First-principles data

formula & symmetry & case & theory & remark & result \\
\hline
interstitial H2O (molecular or as 2 OH) in a-In-Ga-Zn-O with In:Ga:Zn = 3:1:2 & - & at a site beside a void where it rests at charge 0 as two hydroxyls, with O bonded to Zn at 1.90 Å, Zn at 1.96 Å, and O bonded to Zn at 1.93 Å, Zn at 2.04 Å, Zn at 2.13 Å, Fermi level at the conduction band minimum, against water vapour & r2SCAN meta-GGA & a learned potential made the glass; not checked against measurements, and a related check on crystals missed; without dispersion; one site in one model; includes a lasting rearrangement of the glass & energy required to form the defect in charge state 0 -1.95 eV \\
ionizing collision of an electron with a free CO$_{2}$ molecule producing CO + O⁺ + 2e & - & - & CCSD(T)//ωB97X-D3(BJ) & not checked against measurements & thermochemical onset at 0 K 18.85 eV \\
Al(CH$_{2}$CHCH$_{2}$)I adsorbed on the Al/Rh-terminated RhAl(110) surface & - & - & RPBE//rev-vdW-DF2 & the same calculation in rev-vdW-DF2 missed its lab check & ΔE$_{form}$ (ref. Al(s), CH$_{4}$(g), HI(g), H$_{2}$(g)) 1.49 eV \\
gas-phase dissociative ionization e⁻ + Mo(EtCp)2 → Mo(EtCp) + EtCp⁺ + 2 e⁻ & - & - & PBE0-D3(BJ)//ωB97X-D3(BJ) & not checked against measurements; a ground state's spin is unsure & thermochemical onset at 0 K 13.21 eV \\
amorphous In-Zn oxide (In:Zn = 2:1) & - & In atom (bonded to 5 O at 2.07 to 2.24 Å), defect-free, quenched sample 1 & LAK on r²SCAN geometries & such values missed their lab check, which had only other elements; a learned potential made the glass & QCC C_Q for In-115 -295 MHz \\
amorphous InGaZnO4 & - & Ga atom (neighbours O at 1.89, 1.97, 1.98 and 2.04 Å; H at 1.57 Å; nearest metal Zn at 2.67 Å; 1.57 Å from the defect) at interstitial H (charge -1; as H on metal; nearest metals Ga at 1.6 Å, In at 2.5 Å, In at 2.8 Å, In at 3.1 Å and Ga at 3.2 Å) & r²SCAN ΔSCF & not checked against measurements; a learned potential made the glass; usually not the lowest form at this charge; without the cell's charged background, about 0.2 eV higher per unit of positive charge & core-electron binding energy shift ΔCEBE of Ga 2p from the Ga mean in the defect-free film -0.26 eV \\
bimolecular gas-phase addition step SiH$_{4}$ + MoO$_{2}$F$_{2}$ → Mo(SiH$_{3}$O)(OH)F$_{2}$ & - & - & ωB97M-V//ωB97X-D3(BJ) & not checked against measurements & ΔH$_{rxn}$ at 298 K -55.4 kJ mol⁻¹; Gibbs free energy of reaction at 100 °C and 1 bar -18.1 kJ mol⁻¹; Gibbs free energy of reaction at 200 °C and 1 bar -7.0 kJ mol⁻¹; Gibbs free energy of reaction at 300 °C and 1 bar 3.9 kJ mol⁻¹; Gibbs free energy of reaction at 400 °C and 1 bar 14.8 kJ mol⁻¹ \\
Mo & Im$\bar{3}$m, #229 & isolated [111] nanowire with a diameter of 0.94 nm, made, 12-atom repeat unit, axial transport at 300 K, atomic-sphere projection & r2SCAN meta-GGA & magnetic here, unlike the bulk, perhaps spuriously; functionals differ widely on its moments; another spin state competes; the k-mesh may miscount a channel & relative contribution of under-coordinated atoms to the ballistic conductance 88.0 % \\
a free-standing (011) film of 8 cation layers cut from polar orthorhombic (Pca21) HfO2 & - & polar axis c, with 1 × (O replaced by NH) on each face per 37 Å² cell & r²SCAN+rVV10 & not checked against measurements; it may have no barrier to the lower form; only metastable & mean bond length of N bound to 4 cations (inside the film) 2.12 Å; mean Bader charge of N bound to 4 cations (inside the film) -1.67 e \\
TiI4 adsorbed on bare anatase TiO2(101) & - & coverage 0.86 per nm², intact & r²SCAN+rVV10 & not checked against measurements & adsorption energy, negative when adsorption is favourable -1.81 eV \\
V_OH defect (one H inside an O vacancy) in a-In-Ga-Zn-O with In:Ga:Zn = 1:3:2 & - & charge +1, H coordinated by Zn at 1.66 Å and In at 2.07 Å, nearest-neighbour O of H at 2.76 Å & r2SCAN meta-GGA & a learned potential made the glass; this method's wavenumbers just missed their lab check & highest harmonic wavenumber of H 1411 cm^-1; Q$_{B}$(H) -0.44 e \\
bare W(110) slab & - & reaction [C5H4N]* + Hf(NMe2)4 → NMe2* + [C5H4N]Hf(NMe2)3* (Hf(NMe2)4 = tetrakis(dimethylamido)hafnium) at a full inhibitor layer of pyridine (bound by pyridine → C5H4N* + ½ H2; 4.7 per nm²), A = 1.48 nm², P = 10 Pa & transition-state theory on rev-vdW-DF2//r²SCAN+rVV10 & not checked against measurements; from a constrained structure, not a true saddle; the final products' energy is unknown; with estimated vibrations & log10 of the site-normalized net reaction rate in s⁻¹ at 150 °C, with competing channels neglected -54.3; log10 of the site-normalized net reaction rate in s⁻¹ at 250 °C, with competing channels neglected -45.3; log10 of the site-normalized net reaction rate in s⁻¹ at 350 °C, with competing channels neglected -39.1 \\
non-crystalline Al$_{2}$O$_{3}$ with 7.2 surface OH groups per square nanometer & - & reaction [C4H7O2]* + Mo(CO)6 → [C4H7O2]Mo(CO)5* + CO at a full inhibitor layer of butanoic acid (bound by nPrCOOH + OH* → C4H7O2* + H2O; 4.5 per nm²), A = 1.11 nm², P = 10 Pa & transition-state theory on ωB97M-V//r²SCAN+rVV10 & not checked against measurements; one patch of a glass that a learned potential made; the slab has a lower form; with estimated vibrations & log10 of the site-normalized net reaction rate in s⁻¹ at 150 °C, with competing channels neglected -13.8; log10 of the site-normalized net reaction rate in s⁻¹ at 250 °C, with competing channels neglected -11.2; log10 of the site-normalized net reaction rate in s⁻¹ at 350 °C, with competing channels neglected -9.4 \\
6-cation-layer free-standing (10$\bar{1}$0) slab of hexagonal wurtzite ZnO (P63mc) & - & 2×1 surface supercell (34 Å²), each surface carrying 2 substitutional NH on O sites & PBEsol on r²SCAN+rVV10 geometries & not checked against measurements; unsure, as the film's gap is nearly or fully closed in r2SCAN+rVV10; sensitive to the arrangement of H & magnitude of the vacuum-level step across the film 0.00 eV \\
the aqueous cleavage of the Sn-O bond of Sn(OH)3-OSn(OH)3 (a cluster model of SnO2) by HF2⁻ with NH4⁺ & - & 3 further explicit waters, etchant at 1 mol/L, its parts already together, a path on which the metal first binds the new group & ωB97M-V/SMD//B3LYP-D4 & this method missed its lab check; includes the metal's uptake of water; the metal may hold too few waters; forms with a further bridge, which can be much lower, were left out & product-complex free energy at 25 °C, referenced to the free reactants -101.7 kJ mol⁻¹ \\
hydrolysis of the In–Sb bond in the InSb cluster model In(OH)$_{2}$(H$_{2}$O)-SbH$_{2}$ by H2O in aqueous solution & - & 3 extra explicit H2O, pure water, hydrolysis reaction & ωB97M-V/SMD//B3LYP-D4 & this method missed its lab check; includes the metal's uptake of water; the metal may hold too few waters & complexation free energy at 25 °C (reactant complex minus separated reactants) -3.7 kJ mol⁻¹; Gibbs energy of the first transition state relative to the separated reactants (2 H transfers, 25 °C) 126.2 kJ/mol; relative Gibbs free energy of the intermediate at 25 °C (bond not yet cleaved, nothing new on the metal centre apart from water, separated reactants = 0) 63.1 kJ mol⁻¹; product-complex free energy at 25 °C, referenced to the free reactants 64.6 kJ mol⁻¹ \\